{"compound": "triclinic C12H8O14Sr2", "space_group": "No. 2", "method": "r²SCAN + spin-orbit coupling", "valence-band spin-splitting energy [meV]": 0.00, "valence-band linear Rashba/Dresselhaus spin-splitting coefficient [eV Å]": 0.00, "spin splitting of the conduction band [meV]": 0.00, "CB spin-splitting coefficient α [eV Å]": 0.00}
{"compound": "NiRhIr", "space_group": "I4mm", "method": "r²SCAN", "DOS at the Fermi level (SOC included) [per eV per atom]": 1.19, "cohesive energy including spin-orbit coupling [eV per atom]": 5.37}
{"compound": "orthorhombic SrPd5As2", "space_group": "No. 71", "method": "r²SCAN", "unscreened Drude plasma frequency ħω_p [eV]": 3.26, "lowest of the three principal unscreened plasma energies [eV]": 2.93, "energy of the lowest plasmon mode [eV]": 14.44, "plasmonic quality factor −ε1/ε2 at 633 nm": 0.03, "solar absorptance αs (opaque) [%]": 45, "T_lum (film thickness 10 nm) [%]": 34}
{"compound": "tetragonal La3MoN5", "space_group": "No. 140", "method": "r²SCAN", "bulk modulus B0 [GPa]": 128}
{"compound": "Ce(TeO3)2", "space_group": "P21/c", "method": "r²SCAN", "bulk modulus B0 [GPa]": 46}
{"compound": "Er7IrI12", "space_group": "R-3", "method": "HSE", "remark": "4f levels left out", "calculated bandgap energy [eV]": 0.7}
{"compound": "tetragonal Sc3InAl2", "space_group": "No. 123", "method": "r²SCAN", "imaginary part of the interband dielectric function at 3 eV": 14, "imaginary part of the interband dielectric function at 5 eV": 9.1}
{"compound": "ZnIn2Te2Se2", "space_group": "P1", "method": "r²SCAN+rVV10", "C44 [GPa]": 26.2, "C55 [GPa]": 25.7, "C66 [GPa]": 28.5, "C14 [GPa]": 0.3, "C15 [GPa]": 0.0, "C16 [GPa]": 0.6}
{"compound": "tetragonal Ni2ZnAl2", "space_group": "No. 127", "method": "r²SCAN", "imaginary part of the interband dielectric function at 3 eV": 12, "imaginary part of the interband dielectric function at 5 eV": 9.1}
{"compound": "orthorhombic La2Pt5Ga4", "space_group": "No. 69", "method": "r²SCAN", "shear modulus of elasticity [GPa]": 53.4, "modulus of elasticity in tension [GPa]": 141, "Poisson coefficient": 0.32, "ρ [g/cm³]": 11.9, "modulus of hydrostatic compression [GPa]": 129, "Ranganathan–Ostoja-Starzewski anisotropy index": 0.22}
{"compound": "cubic TaFeRhZn", "space_group": "No. 216", "method": "r²SCAN", "remark": "With all its spins parallel, the crystal lies 9.1 meV per spin above this order in r2SCAN, which is far less than in the model. So its spins don't follow the model, and none of these values can be relied on", "average spin moment ms per Fe site including the moments it induces [Bohr magnetons]": 1.27}
{"compound": "monoclinic KTiSn2Cl8", "space_group": "No. 10", "method": "r²SCAN+U+rVV10", "me* [m0]": 2.40}
{"compound": "orthorhombic Nb3Ni2Pt3", "space_group": "No. 71", "method": "r²SCAN", "real permittivity ε′ at 633 nm": -2.4, "imaginary relative permittivity (2nk) at 633 nm": 34}
{"compound": "monoclinic Ti2I3Cl3", "space_group": "No. 6", "method": "r²SCAN+U+rVV10", "me* [m0]": 8.00}
{"compound": "orthorhombic Bi2InNbO7", "space_group": "No. 74", "method": "HSE", "calculated bandgap energy [eV]": 3.1, "experimental value": "Bi2InNbO7 (Fd-3m): band gap = 2.7 eV"}
{"compound": "Sr2AgSb", "space_group": "Amm2", "method": "r²SCAN+rVV10", "average QTAIM atomic volume of Sr [Å^3]": 22.0, "average QTAIM atomic volume of Ag [Å^3]": 38.9, "average QTAIM atomic volume of Sb [Å^3]": 46.5}